DFT results

Q: What does GGA-PBEsol give for CaPt₂Al (#194)?
A: The net spin moment is 0.00 μ_B/atom.

Task: estimate the r2SCAN+rVV10 result for Th3Ni3Sb4 (I-43d).
Answer: net spin moment 0.00 μ_B/atom